- In-Ga-Zn oxide (amorphous, 4:1:1 metal atomic ratio), In atom (bonded to 5 O; to 6 O without the defect; 2.16 Å from the defect) at an O vacancy with one H 2.9 Å away (charge -1; as H on metal; the missing O was bonded to 3 In and 1 Zn; the metals nearest to the vacant site are In at 1.9 Å, In at 2.1 Å, Zn at 2.2 Å, In at 2.2 Å and In at 3.6 Å): HSE06 on r2SCAN geometries (remark: such values missed their lab check, which had only other elements; a learned potential made the glass; it may ionize in a larger cell; metals trap two of the electrons, and in HSE06 such forms are almost never as stable as charge +1; the sign means little, as η is near 1) C_Q(¹¹⁵In) 150 MHz
- amorphous InGaO_x (In/Ga = 1/5), In atom (bonded to 5 O; to 6 O without the defect; 3.22 Å from the defect) at interstitial H (charge +1; as a hydroxyl; nearest metals Ga at 2.4 Å, Ga at 2.5 Å, Ga at 2.9 Å, In at 3.0 Å and Ga at 3.1 Å): r²SCAN (remark: such values missed their lab check, which had only other elements; a learned potential made the glass; includes a lasting rearrangement of the glass) C_Q(¹¹⁵In) 317 MHz, η (EFG) 0.25
- amorphous In-Ga-Zn oxide (In:Ga:Zn = 3:2:1), In atom (bonded to 5 O and 1 H; to 6 O without the defect; 2.24 Å from the defect) at an O vacancy holding two H (charge +2; as one H on metal and a hydroxyl; the missing O was bonded to 3 In and 1 Ga; nearest metals In at 2.1 Å, In at 2.2 Å, Ga at 2.4 Å, In at 2.4 Å and Ga at 3.7 Å): r²SCAN (remark: such values missed their lab check, which had only other elements; a learned potential made the glass) C_Q(¹¹⁵In) 282 MHz, η (EFG) 0.86
- In-Ga-Zn oxide (amorphous, 10:1:1 metal atomic ratio), In atom (with a share of the trapped electrons; neighbours O at 2.14, 2.20, 2.22 and 2.35 Å; nearest metal In at 2.92 Å; 1.78 Å from the defect) at an O vacancy with one H 2.1 Å away (charge -1; as H on metal; the missing O was bonded to 3 In and 1 Zn; the metals nearest to the vacant site are In at 1.6 Å, In at 1.8 Å, Zn at 2.4 Å, In at 2.8 Å and In at 3.5 Å): LAK on r2SCAN geometries (remark: such values missed their lab check, which had only other elements; a learned potential made the glass; it may ionize in a larger cell; metals trap two of the electrons, and in HSE06 such forms are almost never as stable as charge +1) C_Q(¹¹⁵In) -231 MHz, η (EFG) 0.37
- In-Ga-Zn oxide (amorphous, 1:4:1 metal atomic ratio), In atom (bonded to 5 O; 2.70 Å from the defect) at interstitial H (charge -1; as a hydroxyl; nearest metals Ga at 2.5 Å, Ga at 2.7 Å, In at 2.7 Å, In at 2.7 Å and Zn at 2.8 Å): LAK on r2SCAN geometries (remark: such values missed their lab check, which had only other elements; a learned potential made the glass; metals trap two of the electrons, and in HSE06 such forms are almost never as stable as charge +1; includes a lasting rearrangement of the glass) C_Q(¹¹⁵In) 272 MHz
- In₂O₃ in the amorphous phase, In atom (bonded to 5 O; 2.80 Å from the defect) at interstitial H (charge -1; as a hydroxyl; nearest metals In at 2.3 Å, In at 2.7 Å, In at 2.7 Å, In at 2.8 Å and In at 3.1 Å): LAK on r2SCAN geometries (remark: such values missed their lab check, which had only other elements; a learned potential made the glass; it may ionize in a larger cell; metals trap two of the electrons, and in HSE06 such forms are almost never as stable as charge +1; includes a lasting rearrangement of the glass) C_Q(¹¹⁵In) 162 MHz
- amorphous In-Ga-Zn oxide (In:Ga:Zn = 3:1:1), In atom (bonded to 6 O at 2.09 to 2.27 Å), defect-free, quenched sample 5: HSE06 on r2SCAN geometries (remark: such values missed their lab check, which had only other elements; a learned potential made the glass) C_Q(¹¹⁵In) -224 MHz
- amorphous InZnO_x (In/Zn = 2/1), In atom (bonded to 6 O; 2.72 Å from the defect) at interstitial H (charge -1; as a hydroxyl; nearest metals Zn at 2.3 Å, Zn at 2.4 Å, Zn at 2.7 Å, In at 2.7 Å and In at 3.0 Å): HSE06 on r2SCAN geometries (remark: such values missed their lab check, which had only other elements; a learned potential made the glass; it may ionize in a larger cell; metals trap two of the electrons, and in HSE06 such forms are almost never as stable as charge +1) C_Q(¹¹⁵In) 145 MHz
- amorphous In-Ga-Zn oxide (In:Ga:Zn = 1:3:6), In atom (bonded to 5 O; to 6 O without the defect; 2.21 Å from the defect) at an O vacancy (charge 0; the missing O was bonded to 1 In, 1 Ga and 2 Zn; nearest metals Zn at 1.6 Å, Zn at 1.7 Å, In at 2.2 Å, Ga at 2.4 Å and Zn at 2.8 Å): LAK on r2SCAN geometries (remark: such values missed their lab check, which had only other elements; a learned potential made the glass) C_Q(¹¹⁵In) -273 MHz
- amorphous In-Ga-Zn oxide (In:Ga:Zn = 2:3:1), In atom (bonded to 6 O; 3.87 Å from the defect) at an O vacancy with one H 2.9 Å away (charge -1; as H on metal; the missing O was bonded to 1 In and 2 Ga; the metals nearest to the vacant site are Ga at 1.4 Å, Ga at 1.6 Å, In at 2.2 Å, Ga at 2.8 Å and Ga at 3.5 Å): r²SCAN (remark: such values missed their lab check, which had only other elements; a learned potential made the glass; metals trap two of the electrons, and in HSE06 such forms are almost never as stable as charge +1) C_Q(¹¹⁵In) 299 MHz, η (EFG) 0.65
- amorphous In-Zn oxide (In:Zn = 1:5), In atom (bonded to 5 O; to 6 O without the defect; 2.53 Å from the defect) at an O vacancy (charge 0; the missing O was bonded to 1 In and 3 Zn; nearest metals Zn at 1.5 Å, Zn at 2.0 Å, Zn at 2.4 Å, In at 2.5 Å and Zn at 3.1 Å): LAK on r2SCAN geometries (remark: such values missed their lab check, which had only other elements; a learned potential made the glass) C_Q(¹¹⁵In) 230 MHz
- In-Ga-Zn oxide (amorphous, 2:1:2 metal atomic ratio), In atom (bonded to 5 O; to 4 O without the defect; 2.72 Å from the defect) at interstitial H (charge +1; as a hydroxyl; nearest metals Zn at 2.5 Å, Ga at 2.5 Å, Zn at 2.5 Å, In at 2.7 Å and In at 2.7 Å): HSE06 on r2SCAN geometries (remark: such values missed their lab check, which had only other elements; a learned potential made the glass; includes a lasting rearrangement of the glass) C_Q(¹¹⁵In) 248 MHz
- amorphous InGaZnO₄ quenched at 3 K/ps, In atom (bonded to 5 O; 3.29 Å from the defect) at an O vacancy (charge +2; the missing O was bonded to 1 In and 1 Ga; nearest metals In at 2.3 Å, Zn at 2.9 Å, Ga at 3.1 Å, In at 3.2 Å and In at 3.3 Å): LAK on r2SCAN geometries (remark: such values missed their lab check, which had only other elements; a learned potential made the glass; includes a lasting rearrangement of the glass) C_Q(¹¹⁵In) -197 MHz
- amorphous In-Ga oxide (In:Ga = 3:1), In atom (bonded to 6 O; 3.41 Å from the defect) at an O vacancy with one H 3.7 Å away (charge -1; as H on metal; the missing O was bonded to 2 In and 1 Ga; the metals nearest to the vacant site are In at 2.0 Å, In at 2.0 Å, In at 3.4 Å, In at 3.4 Å and In at 3.5 Å): HSE06 on r2SCAN geometries (remark: such values missed their lab check, which had only other elements; a learned potential made the glass; metals trap two of the electrons, and in HSE06 such forms are almost never as stable as charge +1) C_Q(¹¹⁵In) 332 MHz
- amorphous InGaO_x (In/Ga = 2/1), In atom (bonded to 5 O; 3.66 Å from the defect) at interstitial H (charge -1; as a hydroxyl; nearest metals In at 2.5 Å, In at 2.7 Å, In at 2.7 Å, In at 2.7 Å and In at 2.8 Å): HSE06 on r2SCAN geometries (remark: such values missed their lab check, which had only other elements; a learned potential made the glass; metals trap two of the electrons, and in HSE06 such forms are almost never as stable as charge +1; includes a lasting rearrangement of the glass; the sign means little, as η is near 1) C_Q(¹¹⁵In) -206 MHz
- amorphous InZnO_x (In/Zn = 1/1), In atom (bonded to 5 O; 2.95 Å from the defect) at interstitial H (charge +1; as a hydroxyl; nearest metals Zn at 2.3 Å, Zn at 2.3 Å, Zn at 2.6 Å, Zn at 2.9 Å and In at 3.0 Å): HSE06 on r2SCAN geometries (remark: such values missed their lab check, which had only other elements; a learned potential made the glass; the sign means little, as η is near 1) C_Q(¹¹⁵In) 193 MHz
- In-Ga-Zn oxide (amorphous, 5:1:6 metal atomic ratio), In atom (with a share of the trapped electrons; neighbours O at 2.12, 2.15, 2.16, 2.22 and 2.52 Å; nearest metal Zn at 2.94 Å; 4.73 Å from the defect) at interstitial H (charge -1; as a hydroxyl; nearest metals In at 2.6 Å, In at 2.6 Å, In at 2.6 Å, Ga at 2.7 Å and Zn at 2.9 Å): r²SCAN (remark: such values missed their lab check, which had only other elements; a learned potential made the glass; it may ionize in a larger cell; metals trap two of the electrons, and in HSE06 such forms are almost never as stable as charge +1; includes a lasting rearrangement of the glass) C_Q(¹¹⁵In) 227 MHz, η (EFG) 0.80
- amorphous InGaO_x (In/Ga = 1/2), In atom (bonded to 5 O; 3.56 Å from the defect) at an O vacancy with two H 3.5 and 4.1 Å away (charge 0; as two H on metals; the missing O was bonded to 1 In and 2 Ga; the metals nearest to the vacant site are Ga at 2.0 Å, In at 2.0 Å, Ga at 2.3 Å, In at 3.0 Å and In at 3.5 Å): LAK on r2SCAN geometries (remark: such values missed their lab check, which had only other elements; a learned potential made the glass) C_Q(¹¹⁵In) -121 MHz
- amorphous In-Zn oxide (In:Zn = 5:1), In atom (neighbours O at 2.06, 2.13, 2.27 and 2.30 Å; H at 1.82 Å; nearest metal Zn at 3.29 Å; 1.82 Å from the defect) at an O vacancy holding one H (charge -1; as H on metal; the missing O was bonded to 4 In; nearest metals In at 2.0 Å, In at 2.2 Å, In at 2.3 Å, In at 2.4 Å and Zn at 3.3 Å): r²SCAN (remark: such values missed their lab check, which had only other elements; a learned potential made the glass; it may ionize in a larger cell; metals trap two of the electrons, and in HSE06 such forms are almost never as stable as charge +1) C_Q(¹¹⁵In) -321 MHz, η (EFG) 0.28
- amorphous InZnO_x (In/Zn = 1/2), In atom (bonded to 5 O; 3.11 Å from the defect) at interstitial H (charge -1; as a hydroxyl; nearest metals Zn at 2.5 Å, In at 2.8 Å, Zn at 2.9 Å, Zn at 3.1 Å and In at 3.1 Å): r²SCAN (remark: such values missed their lab check, which had only other elements; a learned potential made the glass; it may ionize in a larger cell; metals trap two of the electrons, and in HSE06 such forms are almost never as stable as charge +1) C_Q(¹¹⁵In) 81 MHz, η (EFG) 0.54
- In-Ga-Zn oxide (amorphous, 1:1:2 metal atomic ratio), In atom (bonded to 6 O; 2.94 Å from the defect) at interstitial H (charge -1; as a hydroxyl; nearest metals Zn at 2.4 Å, Zn at 2.4 Å, Zn at 2.5 Å, Zn at 2.8 Å and In at 2.9 Å): LAK on r2SCAN geometries (remark: such values missed their lab check, which had only other elements; a learned potential made the glass; it may ionize in a larger cell; metals trap two of the electrons, and in HSE06 such forms are almost never as stable as charge +1; includes a lasting rearrangement of the glass) C_Q(¹¹⁵In) -251 MHz
- amorphous In-Ga oxide (In:Ga = 1:1), In atom (bonded to 5 O; 3.62 Å from the defect) at interstitial H (charge +1; as a hydroxyl; nearest metals Ga at 2.5 Å, In at 2.6 Å, Ga at 2.6 Å, Ga at 2.7 Å and In at 2.8 Å): HSE06 on r2SCAN geometries (remark: such values missed their lab check, which had only other elements; a learned potential made the glass; includes a lasting rearrangement of the glass) C_Q(¹¹⁵In) 183 MHz
- amorphous In-Ga-Zn oxide (In:Ga:Zn = 3:1:2), In atom (bonded to 6 O; 3.77 Å from the defect) at an O vacancy (charge +2; the missing O was bonded to 1 In, 1 Ga and 1 Zn; nearest metals Zn at 1.8 Å, Ga at 2.0 Å, In at 2.6 Å, In at 3.3 Å and In at 3.4 Å): HSE06 on r2SCAN geometries (remark: such values missed their lab check, which had only other elements; a learned potential made the glass; the structure isn't a minimum in HSE06) C_Q(¹¹⁵In) 229 MHz
- In-Ga-Zn oxide (amorphous, 5:1:3 metal atomic ratio), In atom (bonded to 6 O; to 5 O without the defect; 3.09 Å from the defect) at interstitial H (charge -1; as a hydroxyl; nearest metals Zn at 2.3 Å, In at 2.6 Å, Ga at 2.8 Å, In at 2.9 Å and Zn at 3.0 Å): r²SCAN (remark: such values missed their lab check, which had only other elements; a learned potential made the glass; it may ionize in a larger cell; metals trap two of the electrons, and in HSE06 such forms are almost never as stable as charge +1) C_Q(¹¹⁵In) -168 MHz, η (EFG) 0.55